SnSi5C6 (P3m1, No. 156) was studied in GFN1-xTB (tight binding), where its hole mass (harmonic mean over directions) equals 1.193 m_e, its shear modulus (Hill average) equals 124.3 GPa, its Young's modulus (Hill average) equals 309.1 GPa, its elastic constant C11 equals 398.0 GPa and its elastic constant C12 equals 129.0 GPa.

Within GLLB-SC, MgCdTe2 (R3m, No. 160) is found to have a hole mass (harmonic mean over directions) of 0.317 m_e.

In2AlGaO6 (R3, No. 146) (at a pressure of 3 GPa) was studied in DFT-PBEsol, where its hole mass (harmonic mean over directions) equals 1.654 m_e.

Within PW91, a nanosheet of GePH6F is found to have a hole mass (harmonic mean over directions) of 3.341 m_e.